Within r2SCAN+rVV10, C15H26O3S (P1, No. 1) is found to have an elastic constant (C45) of -2.2 GPa, an elastic constant (C46) of -1.1 GPa and an elastic constant (C56) of -1.2 GPa. Ca2Ga2Ni4Y (C2/m, No. 12) was studied in r2SCAN meta-GGA, where its elastic constant (C11) equals 108 GPa, its elastic constant (C12) equals 49.4 GPa, its elastic constant (C13) equals 54.6 GPa, its elastic constant (C22) equals 153 GPa, its elastic constant (C23) equals 66.3 GPa and its elastic constant (C33) equals 123 GPa. GeMg2Pt (P21/m, No. 11) was studied in r2SCAN meta-GGA, where its elastic constant (C11) equals 147 GPa, its elastic constant (C12) equals 71.7 GPa, its elastic constant (C13) equals 54.8 GPa, its elastic constant (C22) equals 160 GPa, its elastic constant (C23) equals 41.8 GPa and its elastic constant (C33) equals 112 GPa. BaTe2 (I4/mcm, No. 140) was studied in r2SCAN+rVV10, where its elastic constant (C11) equals 51.9 GPa, its elastic constant (C12) equals 32.5 GPa, its elastic constant (C13) equals 20.8 GPa, its elastic constant (C33) equals 49.9 GPa, its elastic constant (C44) equals 19.4 GPa and its elastic constant (C66) equals 31.1 GPa. Within r2SCAN meta-GGA, La3Ni2Al3 (Cmcm) is found to have an elastic constant (C44) of 16.4 GPa, an elastic constant (C55) of 30.2 GPa and an elastic constant (C66) of 17.5 GPa. Within r2SCAN meta-GGA, NiRuTa (Cm, No. 8) is found to have an elastic constant (C11) of 377 GPa, an elastic constant (C12) of 240 GPa, an elastic constant (C13) of 174 GPa, an elastic constant (C22) of 337 GPa, an elastic constant (C23) of 191 GPa and an elastic constant (C33) of 399 GPa. Within r2SCAN meta-GGA, Ga4Np (Imma, No. 74) is found to have an elastic constant (C44) of 49.4 GPa, an elastic constant (C55) of 46.9 GPa and an elastic constant (C66) of 60.4 GPa. MgScZn10 (Pmmm, No. 47) was studied in r2SCAN meta-GGA, where its elastic constant (C11) equals 192 GPa, its elastic constant (C12) equals 49.2 GPa, its elastic constant (C13) equals 44.0 GPa, its elastic constant (C22) equals 156 GPa, its elastic constant (C23) equals 51.3 GPa and its elastic constant (C33) equals 152 GPa. Within r2SCAN meta-GGA, MoRh5 (Cmmm, No. 65) is found to have an elastic constant (C44) of 189 GPa, an elastic constant (C55) of 207 GPa and an elastic constant (C66) of 185 GPa. Within r2SCAN+U+rVV10, monoclinic MnSO3·3H2O is found to have an elastic constant (C46) of 1.2 GPa. Within r2SCAN+U, Ba2LaFe3O8 (P4/mmm) is found to have an elastic constant (C11) of 231 GPa, an elastic constant (C12) of 144 GPa, an elastic constant (C13) of 84.6 GPa, an elastic constant (C33) of 190 GPa, an elastic constant (C44) of 72.4 GPa and an elastic constant (C66) of 120 GPa. La6Ir3Ag (P21/m) was studied in r2SCAN meta-GGA, where its elastic constant (C11) equals 69.8 GPa, its elastic constant (C12) equals 44.5 GPa, its elastic constant (C13) equals 38.2 GPa, its elastic constant (C22) equals 91.2 GPa, its elastic constant (C23) equals 41.8 GPa and its elastic constant (C33) equals 65.5 GPa. Ba2Mg12Pt7 (P-6) was studied in r2SCAN meta-GGA, where its elastic constant (C11) equals 105 GPa, its elastic constant (C12) equals 54.3 GPa, its elastic constant (C13) equals 54.5 GPa, its elastic constant (C33) equals 98.2 GPa and its elastic constant (C44) equals 30.4 GPa. Ba2Ca2SSb2 (I4/mmm, No. 139) was studied in r2SCAN+rVV10, where its elastic constant (C11) equals 93.9 GPa, its elastic constant (C12) equals 14.5 GPa, its elastic constant (C13) equals 12.2 GPa, its elastic constant (C33) equals 85.7 GPa, its elastic constant (C44) equals 16.7 GPa and its elastic constant (C66) equals 26.6 GPa. C16H20N2 (P21/c) was studied in r2SCAN+rVV10, where its elastic constant (C11) equals 14.3 GPa, its elastic constant (C12) equals 11.3 GPa, its elastic constant (C13) equals 10.8 GPa, its elastic constant (C22) equals 14.5 GPa, its elastic constant (C23) equals 8.0 GPa and its elastic constant (C33) equals 21.2 GPa. CoGaIrY2 (Imm2, No. 44) was studied in r2SCAN meta-GGA, where its elastic constant (C11) equals 167 GPa, its elastic constant (C12) equals 84.1 GPa, its elastic constant (C13) equals 90.2 GPa, its elastic constant (C22) equals 162 GPa, its elastic constant (C23) equals 65.7 GPa and its elastic constant (C33) equals 185 GPa. O39Sr16Ti12 (P1, No. 1) was studied in r2SCAN+U, where its elastic constant (C11) equals 273 GPa, its elastic constant (C12) equals 84.2 GPa, its elastic constant (C13) equals 90.3 GPa, its elastic constant (C22) equals 262 GPa, its elastic constant (C23) equals 89.9 GPa and its elastic constant (C33) equals 265 GPa. Within r2SCAN+rVV10, Cu2MnSiTe4 (I-42m) is found to have an elastic constant (C11) of 75.9 GPa, an elastic constant (C12) of 48.9 GPa, an elastic constant (C13) of 46.2 GPa, an elastic constant (C33) of 74.3 GPa, an elastic constant (C44) of 30.0 GPa and an elastic constant (C66) of 31.5 GPa. Within r2SCAN meta-GGA, TaNbSe3 (P21/m) is found to have an elastic constant (C44) of 60.1 GPa, an elastic constant (C55) of 49.5 GPa, an elastic constant (C66) of 37.7 GPa, an elastic constant (C15) of 19.0 GPa, an elastic constant (C25) of 8.9 GPa and an elastic constant (C35) of 21.7 GPa. Co3Fe5 (Pmmm, No. 47) was studied in r2SCAN meta-GGA, where its elastic constant (C44) equals 82.1 GPa, its elastic constant (C55) equals 146 GPa and its elastic constant (C66) equals 151 GPa. Within r2SCAN+rVV10, C8H2O4Cl4 (P21/c) is found to have an elastic constant (C46) of -6.4 GPa. EuO12P4Rb (P21/c, No. 14) was studied in r2SCAN meta-GGA, where its elastic constant (C11) equals 90.6 GPa, its elastic constant (C12) equals 38.0 GPa, its elastic constant (C13) equals 32.9 GPa, its elastic constant (C22) equals 101 GPa, its elastic constant (C23) equals 49.2 GPa and its elastic constant (C33) equals 107 GPa. InMg5Sc4 (C2/m, No. 12) was studied in r2SCAN meta-GGA, where its elastic constant (C11) equals 92.2 GPa, its elastic constant (C12) equals 39.3 GPa, its elastic constant (C13) equals 33.5 GPa, its elastic constant (C22) equals 121 GPa, its elastic constant (C23) equals 0.4 GPa and its elastic constant (C33) equals 116 GPa. Mg3In2F8 (C2/m) was studied in r2SCAN+rVV10, where its elastic constant (C44) equals 19.2 GPa, its elastic constant (C55) equals 10.3 GPa, its elastic constant (C66) equals 2.9 GPa, its elastic constant (C15) equals -0.3 GPa, its elastic constant (C25) equals -3.4 GPa and its elastic constant (C35) equals -17.3 GPa. Ti5SiSb3 (P63/mcm) was studied in r2SCAN meta-GGA, where its elastic constant (C11) equals 232 GPa, its elastic constant (C12) equals 85.8 GPa, its elastic constant (C13) equals 63.1 GPa, its elastic constant (C33) equals 240 GPa and its elastic constant (C44) equals 77.0 GPa. MgAg4Au (C2/m) was studied in r2SCAN meta-GGA, where its elastic constant (C11) equals 141 GPa, its elastic constant (C12) equals 88.5 GPa, its elastic constant (C13) equals 70.6 GPa, its elastic constant (C22) equals 123 GPa, its elastic constant (C23) equals 87.7 GPa and its elastic constant (C33) equals 151 GPa. Within r2SCAN meta-GGA, BiO6SrTa (P-31c, No. 163) is found to have an elastic constant (C11) of 202 GPa, an elastic constant (C12) of 110 GPa, an elastic constant (C13) of 50.5 GPa, an elastic constant (C33) of 86.9 GPa, an elastic constant (C44) of 36.1 GPa and an elastic constant (C15) of 13.8 GPa. CGaTi3 (Cmmm, No. 65) was studied in r2SCAN meta-GGA, where its elastic constant (C11) equals 274 GPa, its elastic constant (C12) equals 98.7 GPa, its elastic constant (C13) equals 68.8 GPa, its elastic constant (C22) equals 254 GPa, its elastic constant (C23) equals 65.3 GPa and its elastic constant (C33) equals 347 GPa. Within r2SCAN meta-GGA, litidionite (CuKNaO10Si4) is found to have an elastic constant (C44) of 27.0 GPa, an elastic constant (C55) of 24.8 GPa, an elastic constant (C66) of 30.2 GPa, an elastic constant (C14) of -0.1 GPa, an elastic constant (C15) of 2.7 GPa and an elastic constant (C16) of -13.3 GPa. Within r2SCAN meta-GGA, Co2Pt2Zr7 (Imm2, No. 44) is found to have an elastic constant (C44) of 25.2 GPa, an elastic constant (C55) of 26.8 GPa and an elastic constant (C66) of 44.2 GPa. Within r2SCAN meta-GGA, Mg2GaSbN4 (Pmn21) is found to have an elastic constant (C11) of 279 GPa, an elastic constant (C12) of 90.4 GPa, an elastic constant (C13) of 73.0 GPa, an elastic constant (C22) of 256 GPa, an elastic constant (C23) of 89.3 GPa and an elastic constant (C33) of 250 GPa. Within r2SCAN meta-GGA, CrSe4Ti2 (C2/m, No. 12) is found to have an elastic constant (C11) of 119 GPa, an elastic constant (C12) of 34.9 GPa, an elastic constant (C13) of 40.2 GPa, an elastic constant (C22) of 138 GPa, an elastic constant (C23) of 36.6 GPa and an elastic constant (C33) of 117 GPa.